rutile SnO2 in No. 136, magnesium substituting for tin, charge -2, no free-carrier scattering, 1e20 defects/cm³, averaged over directions by HSE06 (partly with r2SCAN force constants) + T-matrix and Boltzmann transport (remark: the same calculation in r2SCAN missed its lab check on dopants that give free carriers; the defect's scattering is probably a little low) -> κ_lat at 300 K with the defect modeled as a pure force-constant perturbation 37.5 W m⁻¹ K⁻¹
the aqueous equilibrium [Sb(OH)3] + H3PO4 + H2O ⇌ [Sb(H2PO4)(OH)2(H2O)2], ligand, in any protonation state: phosphate by PBE0-D3(BJ)/SMD//B3LYP-D4 with no outer waters (remark: not checked against measurements, and ωB97M-V/SMD's mean absolute error on binding constants is 8.1 log units) -> log K at 25 °C 2.0
amorphous InGaZnO4 cooled from the melt at 3 K/ps, O atom (neighbours Ga at 1.92 Å (which has 4 O), Zn at 1.94 Å (4 O), Ga at 2.00 Å (4 O), Ga at 2.18 Å (5 O); 2.53 Å from the defect) at interstitial H (charge 0; as H on metal; nearest metals Zn at 1.8 Å, Zn at 2.1 Å, In at 2.6 Å, Zn at 2.8 Å and In at 3.1 Å) by HSE06 on r2SCAN geometries (remark: a learned potential made the glass; the structure isn't a minimum in HSE06; this form is never the stable one in HSE06) -> s-like net spin within the atom's PAW radius 0.003 electrons, spin-up minus spin-down p occupancy of the atom's PAW sphere 0.048 electrons
isolated system of one neutral gallium atom and one neutral ruthenium atom, lowest electronic state found, relative to the separate atoms by scalar-relativistic CCSD(T) (remark: not checked against measurements; less sure, as one determinant describes the pair poorly) -> pair interaction energy at an interatomic distance of 1.2 Å 57.67 eV